Simulation summary

## uncoated AlN(10-10) substrate, ordered monolayer of the alcohol C4H10O (R-OH → RO* + H*, R = butyl, H* on a surface anion)
rev-vdW-DF2 results
remark: this kind of calculation missed its lab check
SAM packing density with the lowest energy per adsorbate (2.59 vs 3.24 vs 4.32): 3.24 molecules/nm²

## bare Co(0001) surface, ordered monolayer of the phosphonic acid C18H39O3P (R-PO(OH)2 → RPO3H* + ½ H2, R = octadecyl)
r2SCAN+rVV10 on rev-vdW-DF2 geometries results
remark: this kind of calculation missed its lab check
SAM packing density with the lowest energy per adsorbate (3.17 vs 3.81 vs 4.76): 3.81 molecules/nm²